When rhombohedral ordered Ga₀.₈₇₅Al₀.₁₂₅As₀.₈₇₅Sb₀.₁₂₅ (space group R3m, #160) is calculated with PET-MAD-S 1.6+D3(BJ) (machine-learned potential), the isotropic shear modulus μ (Hill approximation) is 39.33 GPa, the E_VRH is 97.96 GPa, the single-crystal elastic constant C11 is 122.6 GPa, the single-crystal elastic constant C12 is 38.21 GPa, the single-crystal elastic constant C13 is 30.42 GPa and the single-crystal elastic constant C33 is 134.1 GPa.
When In4Ga2AsP3Sb2 (space group P1) is calculated with PET-OMAD-S (machine-learned potential), the isotropic shear modulus μ (Hill approximation) is 26.08 GPa, the E_VRH is 67.76 GPa, the highest zone-center phonon frequency of the computed cell is 339.6 1/cm, the In₂GaAs₂Sb–In₂GaP₂Sb mixing energy (Cm endmembers as reference) is -1.338 meV atom⁻¹, the ν (Hill average) is 0.299 and the empirical-model Hv is 3.938 GPa.
We ran PET-OMAD-S+D3(BJ) (machine-learned potential) on tetragonal ordered Mg₀.₂₅Hg₀.₂₅Zn₀.₅Se (space group P4̄m2, #115) and found that its isotropic shear modulus μ (Hill approximation) is 18.74 GPa, its E_VRH is 50.86 GPa, its single-crystal elastic constant C11 is 90.85 GPa, its single-crystal elastic constant C12 is 33.90 GPa, its single-crystal elastic constant C13 is 52.30 GPa and its single-crystal elastic constant C33 is 76.60 GPa.
When trigonal ordered AlP₀.₅As₀.₂₅Sb₀.₂₅ (space group P3m1, #156) is calculated with PET-OMat-S (machine-learned potential), the isotropic shear modulus μ (Hill approximation) is 35.10 GPa, the E_VRH is 89.34 GPa, the single-crystal elastic constant C11 is 109.8 GPa, the single-crystal elastic constant C12 is 41.71 GPa, the single-crystal elastic constant C13 is 37.69 GPa and the single-crystal elastic constant C33 is 138.0 GPa.
We ran MACE-MPA-0 (machine-learned potential) on Y3Sb2S (space group P-3m1) and found that its isotropic shear modulus μ (Hill approximation) is 37.43 GPa, its E_VRH is 93.88 GPa, its single-crystal elastic constant C11 is 107.1 GPa, its single-crystal elastic constant C12 is 34.74 GPa, its single-crystal elastic constant C13 is 48.13 GPa and its single-crystal elastic constant C33 is 96.39 GPa.
We ran GGA-PBEsol on ZnTa2O6 (space group C2/m) and found that its isotropic shear modulus μ (Hill approximation) is 46.64 GPa, its E_VRH is 124.4 GPa, its ν (Hill average) is 0.333, its vL (polycrystal) is 4.845 km/s and its transverse elastic wave velocity in the polycrystal is 2.423 km/s.
We ran GGA-PBEsol on Sc2In3N5 (space group Imm2) and found that its isotropic shear modulus μ (Hill approximation) is 47.34 GPa, its E_VRH is 127.7 GPa, its ν (Hill average) is 0.348, its vL (polycrystal) is 6.021 km/s and its transverse elastic wave velocity in the polycrystal is 2.904 km/s.
When WTiMo2C4 (space group Pmm2) is calculated with SevenNet-0 (machine-learned potential), the isotropic shear modulus μ (Hill approximation) is 133.5 GPa, the E_VRH is 351.4 GPa, the ν (Hill average) is 0.316, the vL (polycrystal) is 7.317 km/s, the transverse elastic wave velocity in the polycrystal is 3.793 km/s and the Debye temperature (elastic) is 576.3 K.
When BaSrZn2Ge2 (space group P-3m1) is calculated with MACE-MPA-0 (machine-learned potential), the isotropic shear modulus μ (Hill approximation) is 25.54 GPa, the E_VRH is 64.25 GPa, the single-crystal elastic constant C11 is 92.60 GPa, the single-crystal elastic constant C12 is 29.81 GPa, the single-crystal elastic constant C13 is 29.13 GPa and the single-crystal elastic constant C33 is 51.96 GPa.
We ran MACE-MPA-0+D3(BJ) (machine-learned potential) on ScHOSe (space group P21/m) and found that its isotropic shear modulus μ (Hill approximation) is 34.01 GPa, its E_VRH is 88.76 GPa, its ν (Hill average) is 0.305, its vL (polycrystal) is 5.379 km/s, its transverse elastic wave velocity in the polycrystal is 2.850 km/s and its Debye temperature (elastic) is 393.7 K.
When Cd2HgSTe2 (space group Imm2) is calculated with PET-MAD-S 1.6 (machine-learned potential), the isotropic shear modulus μ (Hill approximation) is 8.11 GPa, the E_VRH is 22.89 GPa, the ν (Hill average) is 0.411, the vL (polycrystal) is 2.943 km/s, the transverse elastic wave velocity in the polycrystal is 1.145 km/s and the Debye temperature (elastic) is 121.9 K.
When orthorhombic NiRuTiW (space group Pmmm, #47) is calculated with PET-OMat-S (machine-learned potential), the isotropic shear modulus μ (Hill approximation) is 64.41 GPa, the E_VRH is 175.9 GPa, the ν (Hill average) is 0.365, the vL (polycrystal) is 5.136 km/s, the transverse elastic wave velocity in the polycrystal is 2.367 km/s and the Debye temperature (elastic) is 328.4 K.
When hexagonal CdCaPH (space group P6₃mc, #186) is calculated with SevenNet-0 (machine-learned potential), the isotropic shear modulus μ (Hill approximation) is 23.43 GPa, the E_VRH is 61.03 GPa, the single-crystal elastic constant C11 is 88.12 GPa, the single-crystal elastic constant C12 is 34.76 GPa, the single-crystal elastic constant C13 is 37.84 GPa and the single-crystal elastic constant C33 is 68.40 GPa.
We ran PET-MAD-S 1.6 (machine-learned potential) on Sn2Si3C4Ge (space group P3m1) and found that its isotropic shear modulus μ (Hill approximation) is 91.98 GPa, its E_VRH is 226.8 GPa, its single-crystal elastic constant C11 is 253.5 GPa, its single-crystal elastic constant C12 is 81.71 GPa, its single-crystal elastic constant C13 is 66.94 GPa and its single-crystal elastic constant C33 is 343.6 GPa.
When rhombohedral NiSrBr₆ (space group R3̄m, #166) is calculated with PET-MAD-S 1.6 (machine-learned potential), the isotropic shear modulus μ (Hill approximation) is 7.07 GPa, the E_VRH is 18.69 GPa, the single-crystal elastic constant C11 is 15.61 GPa, the single-crystal elastic constant C12 is 11.03 GPa, the single-crystal elastic constant C13 is 18.35 GPa and the single-crystal elastic constant C33 is 71.44 GPa.
When cubic Sn₂Rh (space group Fm3̄m, #225) is calculated with PET-MAD-S 1.6 (machine-learned potential), the isotropic shear modulus μ (Hill approximation) is 32.50 GPa, the E_VRH is 87.82 GPa, the single-crystal elastic constant C11 is 143.7 GPa, the single-crystal elastic constant C12 is 75.54 GPa, the single-crystal elastic constant C44 is 31.48 GPa and the ν (Hill average) is 0.351.
We ran MACE-MPA-0 (machine-learned potential) on tetragonal VSe₄ (space group P4/mcc, #124) and found that its isotropic shear modulus μ (Hill approximation) is 21.19 GPa, its E_VRH is 52.24 GPa, its single-crystal elastic constant C11 is 62.44 GPa, its single-crystal elastic constant C12 is 22.29 GPa, its single-crystal elastic constant C13 is 12.93 GPa and its single-crystal elastic constant C33 is 71.65 GPa.
When AgHg2InSe4 (space group Cm) is calculated with PET-OMat-S (machine-learned potential), the isotropic shear modulus μ (Hill approximation) is 13.35 GPa, the E_VRH is 36.07 GPa, the highest zone-center phonon frequency of the computed cell is 193.7 1/cm, the ν (Hill average) is 0.351, the vL (polycrystal) is 2.987 km/s and the transverse elastic wave velocity in the polycrystal is 1.431 km/s.
We ran PET-MAD-S 1.6 (machine-learned potential) on tetragonal Ag₂Sc₃Cd (space group P4/mmm, #123) and found that its isotropic shear modulus μ (Hill approximation) is 36.25 GPa, its E_VRH is 93.67 GPa, its single-crystal elastic constant C11 is 104.3 GPa, its single-crystal elastic constant C12 is 62.48 GPa, its single-crystal elastic constant C13 is 59.66 GPa and its single-crystal elastic constant C33 is 103.7 GPa.
When trigonal Zn₄Cd₂S₃Te₃ (space group P3m1, #156) is calculated with SG4, the isotropic shear modulus μ (Hill approximation) is 18.14 GPa, the E_VRH is 49.01 GPa, the single-crystal elastic constant C11 is 79.21 GPa, the single-crystal elastic constant C12 is 43.69 GPa, the single-crystal elastic constant C13 is 36.62 GPa and the single-crystal elastic constant C33 is 101.5 GPa.
When orthorhombic W₂SiC (space group Imm2, #44) is calculated with PET-MAD-S 1.6 (machine-learned potential), the isotropic shear modulus μ (Hill approximation) is 157.7 GPa, the E_VRH is 396.1 GPa, the ν (Hill average) is 0.256, the vL (polycrystal) is 6.020 km/s, the transverse elastic wave velocity in the polycrystal is 3.447 km/s and the Debye temperature (elastic) is 487.9 K.
We ran PET-MAD-S 1.6 (machine-learned potential) on trigonal TiSi₃C₄ (space group P3m1, #156) and found that its isotropic shear modulus μ (Hill approximation) is 131.2 GPa, its E_VRH is 321.8 GPa, its single-crystal elastic constant C11 is 422.9 GPa, its single-crystal elastic constant C12 is 106.3 GPa, its single-crystal elastic constant C13 is 62.27 GPa and its single-crystal elastic constant C33 is 454.6 GPa.
We ran PET-MAD-S 1.6 (machine-learned potential) on tetragonal AlPd₂Pt (space group P4/mmm, #123) and found that its isotropic shear modulus μ (Hill approximation) is 74.30 GPa, its E_VRH is 196.0 GPa, its single-crystal elastic constant C11 is 238.0 GPa, its single-crystal elastic constant C12 is 164.4 GPa, its single-crystal elastic constant C13 is 138.5 GPa and its single-crystal elastic constant C33 is 265.9 GPa.
We ran PET-OMat-S (machine-learned potential) on Y3Sc2GaN6 (space group P3m1) and found that its isotropic shear modulus μ (Hill approximation) is 73.92 GPa, its E_VRH is 193.5 GPa, its single-crystal elastic constant C11 is 304.9 GPa, its single-crystal elastic constant C12 is 125.5 GPa, its single-crystal elastic constant C13 is 77.64 GPa and its single-crystal elastic constant C33 is 345.5 GPa.
We ran PET-OMat-S (machine-learned potential) on orthorhombic Al₃Ni₂Pt₂Co₄Si (space group Fmm2, #42) and found that its isotropic shear modulus μ (Hill approximation) is 25.42 GPa, its E_VRH is 71.99 GPa, its highest zone-center phonon frequency of the computed cell is 412.9 1/cm, its Co₂PtNiSi₂–Co₂PtNiAl₂ mixing energy (P4̄m2 endmembers as reference) is -8.765 meV atom⁻¹, its ν (Hill average) is 0.416 and its vL (polycrystal) is 4.587 km/s.
When triclinic Zn₂Cd₃MgSe₆ (space group P1, #1) is calculated with GGA-PBEsol, the isotropic shear modulus μ (Hill approximation) is 18.74 GPa, the E_VRH is 50.49 GPa, the highest zone-center phonon frequency of the computed cell is 278.4 1/cm, the Mg₂ZnSe₃–Cd₂ZnSe₃ mixing energy (Cc endmembers as reference) is 0.546 meV atom⁻¹, the ν (Hill average) is 0.347 and the vL (polycrystal) is 3.921 km/s.
When Ni2AuZn (space group Cmmm) is calculated with PET-OMat-S (machine-learned potential), the isotropic shear modulus μ (Hill approximation) is 35.74 GPa, the E_VRH is 99.58 GPa, the ν (Hill average) is 0.393, the vL (polycrystal) is 4.134 km/s, the transverse elastic wave velocity in the polycrystal is 1.735 km/s and the Debye temperature (elastic) is 246.7 K.
When rhombohedral BAl₆Sb₆As (space group R3m, #160) is calculated with PET-OMAD-S (machine-learned potential), the isotropic shear modulus μ (Hill approximation) is 29.18 GPa, the E_VRH is 74.33 GPa, the single-crystal elastic constant C11 is 94.40 GPa, the single-crystal elastic constant C12 is 32.50 GPa, the single-crystal elastic constant C13 is 31.82 GPa and the single-crystal elastic constant C33 is 113.6 GPa.
We ran GGA-PBEsol on Cd2Sc3InO8 (space group R-3m) and found that its isotropic shear modulus μ (Hill approximation) is 51.75 GPa, its E_VRH is 139.2 GPa, its highest zone-center phonon frequency of the computed cell is 612.1 1/cm, its CdIn₂O₄–CdSc₂O₄ mixing energy (Fd3̄m endmembers as reference) is 19.76 meV atom⁻¹, its ν (Hill average) is 0.345 and its vL (polycrystal) is 6.326 km/s.
When rhombohedral LaLiS₂ (space group R3̄m, #166) is calculated with SevenNet-l3i5 (machine-learned potential), the isotropic shear modulus μ (Hill approximation) is 9.77 GPa, the E_VRH is 27.12 GPa, the single-crystal elastic constant C11 is 80.68 GPa, the single-crystal elastic constant C12 is 38.16 GPa, the single-crystal elastic constant C13 is 22.48 GPa and the single-crystal elastic constant C33 is 51.82 GPa.
When rhombohedral MoV₂N₃ (space group R32, #155) is calculated with PET-OMAD-S (machine-learned potential), the isotropic shear modulus μ (Hill approximation) is 224.8 GPa, the E_VRH is 548.4 GPa, the highest zone-center phonon frequency of the computed cell is 631.9 1/cm, the MoN–VN mixing energy (P6̄m2 endmembers as reference) is -58.14 meV atom⁻¹, the ν (Hill average) is 0.220 and the vL (polycrystal) is 9.149 km/s.
When orthorhombic Ni₂CoScB₂ (space group Cccm, #66) is calculated with MACE-MPA-0 (machine-learned potential), the isotropic shear modulus μ (Hill approximation) is 122.1 GPa, the E_VRH is 305.9 GPa, the highest zone-center phonon frequency of the computed cell is 701.0 1/cm, the ν (Hill average) is 0.252, the vL (polycrystal) is 7.531 km/s and the transverse elastic wave velocity in the polycrystal is 4.335 km/s.